Sb impurity at the Σ5 (310)[001] symmetric tilt grain boundary in face-centered cubic Cu, solute on the Cu site 1.6 Å away from the interface plane, boundary area of 0.81 nm² per solute atom by DFT (r2SCAN) (remark: this method missed its lab check) => impurity segregation energy with respect to the substitutional position in bulk Cu (negative = attractive) -0.41 eV
beta-silicon nitride, C(Si)-P(Si), lowest-energy structure taken separately for each charge by DD-r2SCAN (remark: not checked against measurements) => ε(0/-1) − Ev 4.52 eV, pressure coefficient of the (0/-1) charge transition level with respect to the valence band edge 12 meV/GPa, pressure coefficient of EC − ε(0/-1) 2 meV/GPa
bare molybdenum(110), reaction [C4H9S]* + TaCl5 → Cl* + [C4H9S]TaCl4* at a full inhibitor layer of butanethiol (bound by BuSH → C4H9S* + ½ H2; 5.9 per nm²), less one molecule per cell,, 1.54 nm² supercell, gas pressure 10 Pa by transition-state theory on rev-vdW-DF2//r2SCAN+rVV10 (remark: not checked against measurements; from a constrained structure, not a true saddle; its electronic state is in doubt; the adsorbed precursor is ionized, so this holds only at about one per cell; the top may be a constrained point on the way into the layer; with estimated vibrations) => Arrhenius Ea of the reaction from the adsorbed state at 400 °C 1.43 eV, log10 of the rate constant from the adsorbed state in s⁻¹ at 400 °C 1.9
W(110) with subsurface interstitial H, weakest-bound of 9 H_ads per cell (15.8 nm⁻²) taken to its lowest-energy H_sub site ≤ 2.15 Å deep, the rest remaining H_ads by rev-vdW-DF2 (remark: this method missed its lab check on pure metals; metastable, as a structure with another adatom moved lies lower) => energy relative to the adsorbed state H* 1.18 eV
overlayer of CN on Si-terminated NbSi2(10-12), surface cell area 1.53 nm² by optB88-vdW//rev-vdW-DF2 (remark: not checked against measurements) => adlayer formation energy per adsorbate at 0.7 nm⁻², from CH4(g), NH3(g) and H2(g) 1.79 eV, adlayer formation energy per adsorbate at 2.6 nm⁻², from CH4(g), NH3(g) and H2(g) 1.80 eV, adlayer formation energy per adsorbate at 3.9 nm⁻², from CH4(g), NH3(g) and H2(g) 1.84 eV, adlayer formation energy per adsorbate at 5.2 nm⁻², from CH4(g), NH3(g) and H2(g) 1.98 eV, adlayer formation energy per adsorbate at 6.5 nm⁻², from CH4(g), NH3(g) and H2(g) 2.12 eV
amorphous form of InGaZnO4, O atom (neighbours Zn at 1.87 Å (which has 4 O), Zn at 1.97 Å (5 O), In at 2.04 Å (6 O)), quenched, defect-free, sample ID 7, 1 eV broadening applied, energy calibrant: measured ZnO peak by LAK with a full core hole on r2SCAN geometries (remark: such values missed their lab check; a learned potential made the glass) => leading-edge position of the O K-edge XAS at σ_abs = 0.25 Mb 531.49 eV, O K-edge XAS centroid (528–548 eV) 538.42 eV, energy position of peak 1 of 4 in the O K-edge X-ray absorption near-edge structure 533.5 eV, O K-edge XAS peak position (peak 2 of 4) 535.6 eV, O K-edge absorption peak energy (3rd of 4 peaks) 537.6 eV, X-ray absorption peak energy Ep (O K edge, 4th of 4 peaks) 543.0 eV
non-crystalline In–Ga–Zn oxide with [In]:[Ga]:[Zn] = 4:2:3, Ga atom (bonded to 5 O; 2.48 Å from the defect) at interstitial H (charge +1; as a hydroxyl; nearest metals Zn at 2.3 Å, In at 2.4 Å, Ga at 2.5 Å, Zn at 2.7 Å and In at 3.0 Å) by DFT (r2SCAN) (remark: such values missed their lab check; a learned potential made the glass; includes a lasting rearrangement of the glass) => ⁷¹Ga quadrupole coupling C_Q (eQV_zz/h) 14.0 MHz, quadrupole asymmetry parameter η 0.89
amorphous SiO2 slab terminated with OH at an areal density of 4.1 nm⁻², etch step (*O)2SiF2 + H(g) → (*O)SiF2• + *OH (H• breaking the Si-O back bond, from the O side; once the site has reacted with 1 HF), cleaving the 1.61 Å bond of one Si at the site, initially bound to F (1.57, 1.58 Å) and O (1.60, 1.61 Å), 1.45 nm² slab cell by HSE06-D3(BJ)//r2SCAN+rVV10 with a ωB97M-V cluster correction (remark: not checked against measurements; one patch of a glass that a learned potential made; one site of one small amorphous model; the surface is metastable, as it has a lower form) => energy change on adsorption of the intact reactant (negative if bound) 0.02 eV, reaction energy from separated reactants to product 0.55 eV
polar Pca2₁ phase of HfO2 with 6.25 cat.% La and compensating vacancies on 1.56% of O sites, unstressed, a single quasi-random Hf30La2O63 supercell, uniform P reversal in which polar and spacer layers trade places by DFT (r2SCAN) (remark: not checked against measurements; another path to the same state is lower) => transition-state energy for polarization switching, relative to the initial polar state 59.6 meV per formula unit
Ru(0001), with a quarter layer of O in hcp hollows (2×2) versus methylated amorphous SiO2 (a model of SiOCH), with 2.8 Si-CH3 and 1.4 OH per nm², initial uptake of tricarbonyl(2,3-dimethylbutadiene)ruthenium with no inhibitor, at 10 Pa precursor by transition-state theory on r2SCAN+rVV10 (no better than guessing on published processes) (remark: this method missed its lab check on sticking probabilities; first steps on ideal surfaces, not a film's selectivity; one patch of a glass that a learned potential made; the limits are for a further step that takes 1 s or no time; the slab may have a lower form; this approach missed its lab check on selectivity; uptake on O-covered Ru may be too high; uptake on SiOCH may be too low) => lower limit of log10 of the uptake rate on O-covered Ru over that on SiOCH (250 °C) 12.0, lower limit of log10 of the uptake rate on O-covered Ru over that on SiOCH (350 °C) 11.1, upper limit of log10 of the uptake rate on O-covered Ru over that on SiOCH (250 °C) 13.6, upper limit of log10 of the uptake rate on O-covered Ru over that on SiOCH (350 °C) 13.7
CH3CH2C on Pt(111) by RPBE//rev-vdW-DF2 (remark: the same calculation in rev-vdW-DF2 missed its lab check) => formation energy (reference species: CH4(g), H2(g)) 2.30 eV
gaseous NbO(OH), name: hydroxooxoniobium by ωB97M-V//ωB97X-D3(BJ) (remark: not checked against measurements) => vertical IE 7.43 eV, adiabatic ionization energy 7.29 eV
amorphous In-Ga-Zn oxide (In:Ga:Zn = 10:1:1), O atom (bonded to 3 In; 3.90 Å from the defect) at interstitial H (charge -1; as H on metal; nearest metals In at 1.9 Å, In at 1.9 Å, In at 2.4 Å, Zn at 2.7 Å and In at 3.0 Å) by DFT (r2SCAN) (remark: such values missed their lab check; a learned potential made the glass; usually not the lowest form at this charge; the sign means little, as η is near 1) => C_Q (e²qQ/h) of ¹⁷O 2.62 MHz, quadrupole asymmetry parameter η 0.92
H-terminated Si(100)-(2×1), one H per surface dimer atom, reaction GeH4 → GeH3* + H* (opening one of the surface's Si-Si bonds), 1.18 nm² supercell by optB88-vdW//r2SCAN+rVV10 (remark: not checked against measurements) => adsorbed-product state energy with respect to the isolated reactants -0.40 eV
amorphous In-Zn oxide (In:Zn = 1:3), O atom (bonded to 3 In; to 4 In without the defect; 2.78 Å from the defect) at an O vacancy (charge +2; the missing O was bonded to 2 In and 2 Zn; nearest metals Zn at 1.8 Å, Zn at 2.4 Å, In at 2.6 Å, Zn at 2.6 Å and In at 2.7 Å) by LAK on r2SCAN geometries (remark: such values missed their lab check; a learned potential made the glass) => C_Q (e²qQ/h) of ¹⁷O 3.34 MHz
amorphous Al2O3 with 7.2 OH per nm², reaction [C4H12NSi]* + Mo(cht)(CO)3 → [C4H12NSi]Mo(cht)(CO)2* + CO (Mo(cht)(CO)3 = tricarbonyl(cycloheptatriene)molybdenum) at a full inhibitor layer of bis(dimethylamino)dimethylsilane (bound by SiMe2(NMe2)2 + H* → SiC4H12N* + C2H7N; 1.8 per nm²), less one molecule per cell,, 1.11 nm² cell by ωB97M-V//r2SCAN+rVV10 (remark: not checked against measurements; from a constrained structure, not a true saddle; one patch of a glass that a learned potential made; the constraint may raise the top; the slab has a lower form) => ETS relative to the separated reactants 0.49 eV, Ea from the adsorbed state 1.59 eV